crystal; space group; experimental value; method; result
hafnium nickel germanide (HfNiGe); F-43m, cubic; -; DFT (PBEsol); "single-crystal elastic constant C44 92.64 GPa; ν_H 0.261; longitudinal acoustic velocity (polycrystalline average) 5.119 km/s; polycrystalline shear wave velocity 2.912 km/s; θ_D from elastic constants 380.9 K"
In5As4Sb; I-4; -; GFN1-xTB (tight binding); "single-crystal elastic constant C44 16.45 GPa; ν_H 0.389; empirically estimated Vickers hardness 1.787 GPa; longitudinal acoustic velocity (polycrystalline average) 3.390 km/s; polycrystalline shear wave velocity 1.448 km/s; θ_D from elastic constants 158.1 K"
Li2AgAsS4; I-42m; -; PET-MAD-S 1.6 (machine-learned potential); "single-crystal elastic constant C44 19.46 GPa; ν_H 0.336; longitudinal acoustic velocity (polycrystalline average) 4.262 km/s; polycrystalline shear wave velocity 2.118 km/s; θ_D from elastic constants 257.2 K"
Pt-Au-Cu-Pd compound Pt2AuCuPd4; I4/mmm, tetragonal; -; PET-OMAD-S (machine-learned potential); "single-crystal elastic constant C44 87.41 GPa; max. Γ phonon freq. (computed cell) 232.9 1/cm; formation energy referenced to the I4/mmm phases of Pt2AuCu5 and Pt2AuPd5 -1.409 meV per atom; ν_H 0.381; longitudinal acoustic velocity (polycrystalline average) 4.284 km/s; polycrystalline shear wave velocity 1.881 km/s"
yttrium gold oxide (YAuO); P4/nmm, tetragonal; -; MACE-MPA-0 (machine-learned potential); "single-crystal elastic constant C44 30.25 GPa; ν_H 0.320; longitudinal acoustic velocity (polycrystalline average) 4.019 km/s; polycrystalline shear wave velocity 2.069 km/s; θ_D from elastic constants 262.5 K"
yttrium indium oxide (Y3InO); P63/mmc, hexagonal; -; MACE-MPA-0 (machine-learned potential); "single-crystal elastic constant C44 34.53 GPa; ν_H 0.233"
La-Ir-Ga compound LaIrGa3; I4mm, tetragonal; -; PET-OMat-S (machine-learned potential); "single-crystal elastic constant C44 27.35 GPa; ν_H 0.360; longitudinal acoustic velocity (polycrystalline average) 3.614 km/s; polycrystalline shear wave velocity 1.689 km/s; θ_D from elastic constants 207.5 K"
calcium palladium indium germanide (Ca3PdIn3Ge2); P-62m, hexagonal; -; PET-OMat-S (machine-learned potential); "single-crystal elastic constant C44 40.73 GPa; ν_H 0.251; longitudinal acoustic velocity (polycrystalline average) 4.130 km/s; polycrystalline shear wave velocity 2.381 km/s; θ_D from elastic constants 273.5 K"
BaNbP2O8; P-3m1; -; SevenNet-0 (machine-learned potential); "single-crystal elastic constant C44 16.69 GPa; ν_H 0.376"
lanthanum nickel germanide (La2Ni3Ge); P-6m2, hexagonal; -; PET-OMat-S (machine-learned potential); "single-crystal elastic constant C44 27.76 GPa; ν_H 0.354; longitudinal acoustic velocity (polycrystalline average) 4.171 km/s; polycrystalline shear wave velocity 1.980 km/s; θ_D from elastic constants 243.6 K"
Co-Ni-Cu compound Co3NiCu3; I4mm, tetragonal; -; EAM (force field); "single-crystal elastic constant C44 92.80 GPa; ν_H 0.309; longitudinal acoustic velocity (polycrystalline average) 5.066 km/s; polycrystalline shear wave velocity 2.662 km/s; θ_D from elastic constants 393.6 K"
chalcopyrite ZnSiP2; -; Debye temperature = 445.2 K (calorimetric, extrapolated to 0 K); r2SCAN meta-GGA; "single-crystal elastic constant C44 78.00 GPa; ν_H 0.237; longitudinal acoustic velocity (polycrystalline average) 7.160 km/s; polycrystalline shear wave velocity 4.205 km/s; θ_D from elastic constants 521.0 K"